Calculated properties

Q: What does r2SCAN+rVV10 give for rhombohedral PbUSn2S6 (R3)?
A: The electric field gradient Vzz at Pb is 7.75 ×10²¹ V/m² and the η of the EFG at Pb is 0.00.